Task: estimate the r2SCAN+rVV10 result for TlTe2 (C2/c).
Answer: formation energy per atom -0.1 eV per atom

Q: What does DFT (r2SCAN) give for Na5AsS4F2 (Amm2)?
A: The V/N is 20 Å^3/atom.

Q: What does PBEsol, quasi-harmonic to first order give for Pr3Ta2N6 (I4/mmm)?
A: The PBEsol mean coefficient of linear thermal expansion (CLTE) between 300 and 1000 K is 9.3 10⁻⁶/K, the mean linear thermal expansivity at room temperature calculated with the PBEsol functional is 8.4 10⁻⁶/K, the thermodynamic Gruneisen parameter γ_th from PBEsol at room temperature is 1.94 and the PBEsol thermal pressure coefficient at room temperature is 4.44 MPa/K.

Task: estimate the r2SCAN+rVV10 result for Cs2LiAlBr6 (Fm-3m, No. 225).
Answer: V/N 30 Å^3/atom

Task: estimate the DFT (r2SCAN) result for CuScOS (P4/nmm, No. 129).
Answer: magnetic moment per atom 0.0 μB/atom

Task: estimate the DFT (r2SCAN) result for Tc2RuC (P-6m2).
Answer: V/N 12 Å^3/atom

Q: What does DFT (r2SCAN) give for La3Zn (Cmcm)?
A: The formation energy per atom is -0.2 eV per atom.

Task: estimate the a learned potential, Reuss's bound at 300 K, on a structure that the potential relaxed and DFT didn't result for LiNi2Ga3 (Immm).
Answer: Reuss bulk modulus at room temperature from a machine-learning interatomic potential 102.2 GPa

Q: What does hybrid DFT (HSE06) give for CuGaGe2P4 (Pmm2)?
A: The ρ is 4.28 g cm⁻³.

Task: estimate the vdW-DF-cx result for AgAu2Br3 (Cmme, No. 67).
Answer: magnetic moment per atom 0.0 μB/atom

Q: What does hybrid DFT (HSE06) give for Cs2PtAt6 (I4/mmm, No. 139)?
A: The computed smallest valence-to-conduction band separation at the same k-point is 0.66 eV.

Task: estimate the r2SCAN+rVV10 result for LiCuF2 (R-3m, No. 166).
Answer: computed E_P at the smallest direct gap 0.00 eV